DFT results

r²SCAN+rVV10 run on Eu(H2PO4)2·H2O [P-1] finished: average volume per atom = 10.9 Å^3/atom
r2SCAN run on Ca2CuAuP2 [P-6m2] finished: average volume per atom = 19.7 Å^3/atom
r2SCAN run on Sr2RhO3 [Immm] finished: average volume per atom = 15.0 Å^3/atom
r2SCAN run on Mg2Ag6Al [P42/mnm, No. 136] finished: average volume per atom = 17.1 Å^3/atom